First-principles data

Compound  Space group  System  Method  Remark  Result
(110)-oriented BaSrTe2 surface  P4/mmm  10.2-Å-thick slab  rev-vdW-DF2  -  electron affinity 2.77 eV
Ag2CdSiSe4  I-42m  Sb at the Cd position (Sb_Cd), 1 out of 4  B3LYP  doubtful  net spin magnetisation per cell 0.250 μB; maximum atom-resolved spin moment 0.099 μB
BaCuBiSe3  P-1  -  DFT-PBEsol  -  computed width of the largest electronic gap close to EF 0.606 eV; computed energy gap between occupied and unoccupied states 0.606 eV
CaYPd6  P-6m2  neutral Pd-site vacancy (V_Pd) (site 2 of 2), 24-atom simulation cell, with respect to the elemental phases  rVV10  doubtful: it includes the strain energy of another functional's geometry  defect formation energy 0.99 eV
MgZnO2  Cmmm  F at the O position (F_O) (site 3 of 4), 1 out of 12  r2SCAN+D3(BJ)  -  substitution energy E_sub 1.48 eV
Rb4I4Cl23F  Cm  -  hybrid DFT (HSE06)  doubtful: the cell may not be fully relaxed  computed width of the largest electronic gap close to EF 2.499 eV; computed energy gap between occupied and unoccupied states 2.499 eV
NaSr2Pb2B3N6  Fmmm  -  DFT (r2SCAN)  -  electron band mass 0.48 m_e
(100)-oriented Ag2Cu3 surface  P4/mmm  9.8-Å-thick slab  MACE-MPA-0 (machine-learned potential)  -  surface energy 1.09 J m⁻²